Task: estimate the r²SCAN+rVV10 result for the reaction MoCl5 → MoCl4* + Cl* at a full inhibitor layer of benzenethiol (bound by PhSH → C6H5S* + ½ H2; 2.8 per nm²) on TiN (100), bare (simulation cell cross-section 1.78 nm²) (remark: the inhibitors move aside, over an unknown barrier).
Answer: d$_{TS}$(Mo–Cl), reacting atoms 3.88 Å and d$_{TS}$(Cl–Ti), reacting atoms 2.39 Å

Q: What does r²SCAN+rVV10 give for the reaction MoO2Cl2 → MoO2Cl* + Cl* at a full inhibitor layer of aniline (bound by aniline → C6H6N* + ½ H2; 3.7 per nm²) on bare Cu(110) (1.08 nm² cell) (remark: an inhibitor lifts off the surface, over an unknown barrier; includes a rearrangement of the surface; the inhibitors move aside, over an unknown barrier)?
A: The d$_{TS}$(Mo–Cl), reacting atoms is 3.19 Å, the d$_{TS}$(Mo–Cu), reacting atoms is 3.24 Å and the d$_{TS}$(Cl–Cu), reacting atoms is 2.17 Å.